Computed values

beta-B₂O₃ [Cmc2₁]
functional: r2SCAN meta-GGA
wavenumber of the highest-lying longitudinal polar phonon: 1537 cm^-1

MnHf(SO₄)₃ [R3c]
functional: r2SCAN+U and HSE06
wavenumber of the highest-lying longitudinal polar phonon: 1316 cm^-1

VO₃ [C2/m]
functional: r2SCAN+rVV10 and HSE06
wavenumber of the highest-lying longitudinal polar phonon: 1137 cm^-1

Sm₃NS₃ [Pnma]
functional: r2SCAN meta-GGA
wavenumber of the highest-lying longitudinal polar phonon: 598 cm^-1

Cs₃Er₂Br₉ [R3̄c]
functional: r2SCAN and r2SCAN+rVV10
wavenumber of the highest-lying longitudinal polar phonon: 210 cm^-1

CdTe
functional: r2SCAN and r2SCAN+rVV10
wavenumber of the highest-lying longitudinal polar phonon: 166 cm^-1
expt.: zone-centre LO phonon = 168 cm⁻¹ (zincblende, 300 K, FIR reflectivity and Raman)

SrGaGeH [P3m1]
functional: r2SCAN meta-GGA
wavenumber of the highest-lying longitudinal polar phonon: 1292 cm^-1

SrP7 [P21/c]
functional: r2SCAN meta-GGA
wavenumber of the highest-lying longitudinal polar phonon: 478 cm^-1

NaPb₂IO₆ [P2₁/c]
functional: r2SCAN meta-GGA
wavenumber of the highest-lying longitudinal polar phonon: 706 cm^-1

Ba₂La₂CoTe₂O₁₂ [R3̄]
functional: r2SCAN+U and HSE06
wavenumber of the highest-lying longitudinal polar phonon: 725 cm^-1

Mg₂InMoO₆ [P1]
functional: r2SCAN+U and HSE06
wavenumber of the highest-lying longitudinal polar phonon: 818 cm^-1

alpha-Sm₂S₃
functional: r2SCAN meta-GGA
wavenumber of the highest-lying longitudinal polar phonon: 336 cm^-1

perovskite TbRhO₃
functional: r2SCAN meta-GGA
wavenumber of the highest-lying longitudinal polar phonon: 648 cm^-1

RhTe₆I₃ [R3̄c]
functional: r2SCAN and r2SCAN+rVV10
wavenumber of the highest-lying longitudinal polar phonon: 202 cm^-1

NaBS₂O₈ [P2/c]
functional: r2SCAN meta-GGA
wavenumber of the highest-lying longitudinal polar phonon: 1422 cm^-1

Ba₂MoO₃F₄ [Cc]
functional: r2SCAN meta-GGA
wavenumber of the highest-lying longitudinal polar phonon: 952 cm^-1